The point defect W_Ta in Zn₂TaN₃ (Cmc2₁, orthorhombic) was studied in r2SCAN with HSE06 band edges, where its ε(+/0) − E_v equals 2.71 eV and its E_c − ε(+/0) equals 0.78 eV.
Within r2SCAN+rVV10 with HSE06 band edges, F on S's site in Si2SeS3 (Cm) (site 2a at 0.12 0 0.91) is found to have a number of unpaired electrons in the +1 charge state of 0.00, a number of unpaired electrons in the 0 charge state of 1 and a number of unpaired electrons in the -1 charge state of 0.00.
The point defect Oᵢ in Sc₄In₂O₉ (P3̄c1, trigonal) (under the most favorable growth conditions for the defect) was studied in r2SCAN with HSE06 band edges, where its ΔE_f(q = +2) with the Fermi energy at the VBM equals 1.16 eV, its ΔE_f(q = +1) with the Fermi energy at the VBM equals 1.52 eV, its ΔE_f(q = 0) with the Fermi energy at the VBM equals 2.40 eV, its ΔE_f(q = -1) with the Fermi energy at the VBM equals 5.45 eV and its ΔE_f(q = -2) with the Fermi energy at the VBM equals 8.03 eV.
The (001) surface plane of rubidium tetrachloromanganate(II) (Rb₂MnCl₄) (I4/mmm, tetragonal) (outermost layer Cl, subsurface Rb, from the bulk band edges) was studied in HSE, where its electron affinity equals 0.75 eV.
Within r2SCAN+U, the (100) surface of MnNbO4 (C2/m) (ending in O over Nb, from the bulk band edges) is found to have an electron affinity of 7.50 eV.
Within HSE, chlorine diffusing interstitially in gallium(III) oxide (Ga₂O₃) (C2/m, monoclinic) (β-phase, singly positive) is found to have an energy barrier for migration along [0 1 0] of 0.32 eV.
Within r2SCAN+U, ZnMn₃O₇(0001) (R3̄, rhombohedral) (outermost layer Zn, subsurface 7 O) is found to have a site-projected magnetic moment of the outermost Mn atoms of 2.65 Bohr magnetons.
Within r2SCAN on a learned potential's paths, Ba migration by the interstitial mechanism in Ba3SrTa2O9 (P63/mmc) (charge: 2, path: the easiest) is found to have an activation barrier for hopping of 0.54 eV.